LDA predicts that an α-In2Se3-type monolayer of In2SSe2 (Se-In-S-In-Se from the bottom) (relaxed from a polar start, fourfold metal below and sixfold above) (remark: not checked against measurements) has a VBM energy with the top-side vacuum level set to zero of -6.540 eV and an E_CBM − E_vac (top side) of -5.719 eV.
DD-RSH-CAM gives Sr on Al's site in luzonite Ga3AlAs4 (space group P-43m) (an ordered alloy) a r_min(Sr–As), charge state q = +1 of 2.84 Å, a Sr off-site displacement, q = +1 of 0.82 Å, a r_min(Sr–As), charge state q = 0 of 2.81 Å, a Sr off-site displacement, q = 0 of 0.68 Å, a r_min(Sr–As), charge state q = -1 of 2.83 Å and a Sr off-site displacement, q = -1 of 0.13 Å.
r2SCAN with a full core hole gives an O atom (neighbours Zn at 1.90 Å (which has 2 O), Zn at 1.96 Å (4 O), Zn at 2.03 Å (5 O), Zn at 2.08 Å (4 O); 2.83 Å from the defect) at an O vacancy (charge 0; the missing O was bonded to 1 In and 2 Zn; nearest metals Zn at 1.2 Å, In at 1.8 Å, Zn at 2.5 Å, Zn at 3.3 Å and Zn at 3.3 Å) in a-InGaZnO (In:Ga:Zn = 2:1:3) (remark: such values missed their lab check; a learned potential made the glass) an O K-edge XAS onset shift vs. the same atom in the defect-free structure of -0.38 eV and a ΔE_centroid (O K-edge XAS, relative to the same atom without the defect) of 0.01 eV.
HSE06 gives O interstitial in amorphous In-Zn-O (In:Zn = 1:2) (remark: a learned potential made the glass; not checked against measurements, and a related check on crystals missed) a standard deviation σ of the site-resolved (0/-2) charge-state transition levels referenced to the valence-band maximum of 0.19 eV.
RPBE predicts that interstitial O at the coincidence interface of C54 TiSi2(001) with N-terminated wurtzite AlN(000-1) (one solute atom per 0.79 nm², matched at 4:9 surface cells, rotated by 0.1°, AlN strained by 2.5% and 1.9%, with a the shortest axis and c the longest) (remark: not checked against measurements; an idealized interface, with no sites tried inside the AlN) has an E_seg at the most stable site, relative to a bulk TiSi2 interstitial site (negative = bound) of -2.67 eV.
r2SCAN on rescaled PBEsol geometries gives a free-standing (110) nanofilm (thickness 1.1 nm) of Ni (space group Fm-3m) (at 300 K, for charge transport in the [1-10] direction in a slab of 9 atomic planes) (remark: not checked against measurements) a ballistic conductance per unit width of 21.3 G₀/nm, an area-normalized ballistic conductance of 1.49 ×10¹⁵ S/m², a ballistic conductance per area normalized to the bulk value of 0.880, an electrical conductivity normalized to the bulk value for the same constant relaxation time of 0.917 and a relative contribution of the majority spin channel to the total ballistic conductance of 40 %.
HSE06 on r2SCAN+rVV10 geometries gives Ca:Hf0.25Zr0.75O2 in the antipolar Pbca phase, 3.12 cation% Ca, with compensating V_O on 1.56% of O sites (no applied stress, one SQS realization with cell contents Zr24Hf7CaO63) (remark: not checked against measurements) a relative energy with respect to the ferroelectric Pca2_1 phase of -7.9 meV per formula unit.
r2SCAN gives Ga on Ta's site in TaN (space group P-62m) (the lowest of the inequivalent sites) (remark: not checked against measurements; may not be converged with the cell's size) a solution energy of Ga relative to bulk Ga and bulk Ta of 3.28 eV.
RPBE on r2SCAN+rVV10 geometries gives Y single atom on defective free-standing 1H-MoSe2 monolayer with a four-atom vacancy (1 Mo + 3 neighbouring Se) cut from the upper side (remark: the same calculation in r2SCAN+rVV10 missed its lab check) an E_b at the lowest-energy site, relative to the free atom (positive = bound) of 5.97 eV, an energy at the top of the pass-through barrier, relative to the atom far from the sheet of -5.12 eV, an energy relative to an adatom on the pristine sheet at its deepest site of -4.58 eV and an E_TS for penetration vs. adatom on the pristine sheet of -3.72 eV.
binary-encounter-Bethe (BEB) theory on G0W0 levels//ωB97X-D3(BJ) predicts that gaseous In(NH2)3 (name: triamidoindium) (remark: not checked against measurements) has an electron kinetic energy at the ionisation cross-section peak (E_peak) of 78 eV.
DD-r2SCAN gives Ba on Hf's site next to Ta on Hf's site in monoclinic HfO2 (space group P21/c) (in its lowest form at each charge) (remark: not checked against measurements) a ΔV_rel (q = -1, E_F = E_V) of 16.8 Å3, a relaxation volume in charge state -1 with the Fermi level at the conduction band minimum of 15.6 Å3, a ∂E^f/∂ε_biax, (001) plane, tensile ε > 0, q = -1, E_F = VBM of -341 meV/% and a formation energy change per unit tensile strain under [100] uniaxial stress, q = -1, E_F at the valence band maximum of -152 meV/%.
r2SCAN gives dissolved Be in Mo2C (space group Pbcn) (rich limits set by the pure elements or spontaneous vacancies, ignoring other compounds) (remark: not checked against measurements) an equilibrium E_a for interstitial diffusion from the ground-state site, Mo-rich of 2.47 eV and an equilibrium E_a for interstitial diffusion from the ground-state site, C-rich of 2.73 eV.
r2SCAN+rVV10 predicts that the reaction B-N-H* + Ti(NMe2)4 → B-N-Ti(NMe2)3* + HNMe2 (next cycle's ligand exchange; following N-H* + BCl3 → N-BCl2* + HCl and then N-BCl2* + NH3 → N-BCl(NH2)* + HCl and then N-BCl(NH2)* + NH3 → N-B(NH2)2* + HCl; the grafted B is bonded to one NH of the surface) on β-Si3N4(0001) with 6.0 NH2 and 6.0 NH per nm² (1.50 nm² cell) has a d(Ti–N) of the new bond in the product of 1.94 Å.
harmonic transition-state theory on rev-vdW-DF2 predicts that the Zr(C2H5)Cl3* → Zr(C2H4)Cl3* + H* step on Al-terminated D0₂₃-ZrAl3(110) (remark: this method missed its lab check on barriers; the barrier may be too low, as DFT didn't follow the whole path) has a lg(k_fwd/s⁻¹) at 200 °C of 6.9, a lg(k_fwd/s⁻¹) at 300 °C of 8.0, a lg(k_fwd/s⁻¹) at 400 °C of 8.8 and a log10 of the reverse rate constant in s⁻¹ at 300 °C, per site at unit coverages of 7.0.
ωB97M-V/SMD//B3LYP-D4 gives the aqueous cleavage of the Ga-O bond of Ga(OH)2(H2O)-OIn(OH)2(H2O) (a cluster model of an oxide of In, Ga, Zn or Sn, such as IGZO or ITO) by HF2⁻ (explicit solvation by 3 further H2O, 1 mol dm⁻³ etchant, mechanism in which the metal first coordinates the new ligand) (remark: this method missed its lab check; rough, as its top isn't a saddle; the metal has fewer neighbors than in many solids, so may react far more easily than its film; the metal may hold too few waters; ωB97M-V's barriers on metals are below measured ones; forms with a further bridge, which can be much lower, were left out) an electronic part (gas phase) of the Gibbs activation barrier at 25 °C of 28.3 kJ mol⁻¹, a solvation part of ΔG_act (continuum model, T = 25 °C) of 16.3 kJ mol⁻¹, a zero-point correction to the Gibbs free energy barrier at 25 °C of -3.1 kJ mol⁻¹ and a finite-temperature enthalpy correction to the Gibbs free energy barrier (without ZPVE) at 25 °C of 0.3 kJ mol⁻¹.
HSE06 predicts that H interstitial in amorphous In-Sn-O (In:Sn = 1:1) (remark: a learned potential made the glass; not checked against measurements; the RPA puts such levels lower in energy) has a standard deviation σ of the site-resolved (+1/-1) charge-state transition levels (hydride centers only at charge -1) of 0.17 eV.
RPBE on r2SCAN+rVV10 geometries gives (001)-oriented polar orthorhombic ZrO2 (space group Pca2_1) between short-circuited (110)-oriented tungsten electrodes (8 cation planes thick, bcc W strained to fit the film, abrupt single-domain model, polarization counted from cubic fluorite, with 1 O added for each outermost cation at its top interface, polarized away from the top interface) (remark: not checked against measurements; includes any change in the interface's reconstruction) an uncorrected ΔE_ox (stoichiometric → oxidised interface, vs. O2 at 0 K) of -3.27 eV per O added.
rev-vdW-DF2 predicts that CH3 adsorbed on Rh(111) precovered with 3.0 PF3 per nm² (1.01 nm² cell) has a total net Bader charge summed over the adsorbate atoms of -0.16 e, an adsorbate-induced work function change of -0.23 eV and a highest harmonic vibrational frequency of the adsorbate of 2809 1/cm.
optB88-vdW//rev-vdW-DF2 predicts that the reaction Ni(CH2CHCH2)(Cp)* → Ni(CH2CHCH)(Cp)* + H* on Ni/Si-terminated NiSi(111) precovered with 2.6 H per nm² (lateral cell area: 1.16 nm²) (remark: the same calculation in rev-vdW-DF2 missed its lab check on clean surfaces' barriers; the layer rearranges into a higher form than its reference, and a lower one may exist; the surface itself rearranges) has an activation energy from the adsorbed reactant of 1.30 eV.
optB86b-vdW on r2SCAN geometries gives substitutional manganese in Ta (space group P42/mnm) (most favorable crystallographically distinct site) an atomic magnetic moment of manganese of 1.34 μ_B.
r2SCAN+rVV10 gives the band of the C-H stretch of CH3 bonded to C (the higher in wavenumber of 2 such; one mode per cell) at the reacting site after the step ZnEt2 → ZnEt* + Et* on clean Mo(110) surface (A_cell = 1.1 nm²) (remark: not checked against measurements; the product may have lower forms) an absolute IR intensity A per cell (E-field perpendicular to the surface) of 3.9 km/mol.
PBEsol on r2SCAN+rVV10 geometries predicts that a shorted capacitor of polar (Pca21) ZrO2 (001) between Ti-ended TiN(111) electrodes (8 cation planes thick, rock-salt TiN strained to fit the film, abrupt single-domain model, polarization counted from cubic fluorite, with 1/2 O added and 1/2 H added for each outermost cation at its top interface, polarized toward the top interface) (remark: not checked against measurements; a band edge is near the Fermi level in r2SCAN+rVV10, so carriers may spill into the film in the reference capacitor; electrons in the film probably pin an interface's barrier in the reference capacitor) has a change in electron barrier height at the top interface relative to the stoichiometric interface of 0.33 eV.
CCSD(T)//ωB97X-D3(BJ) gives gaseous TiH (name: titanium monohydride) an adiabatic EA of 0.83 eV.
LAK on r2SCAN geometries gives an O atom (bonded to 3 Ga; 3.26 Å from the defect) at an O vacancy (charge +2; the missing O was bonded to 2 Ga and 1 Zn; nearest metals Ga at 1.8 Å, Zn at 2.4 Å, Ga at 2.5 Å, Ga at 3.2 Å and Ga at 3.5 Å) in amorphous oxide of Ga and Zn in the atomic ratio 5:1 (remark: such values missed their lab check; a learned potential made the glass) a nuclear quadrupole coupling constant C_Q of ¹⁷O of 4.91 MHz.